DFT results

B2 RhAl (Pm-3m) by vdW-DF-C09 → V/N 13 Å³/atom
Sn4SSe2Te (No. 25) by LAK → computed E_gap 0.0 eV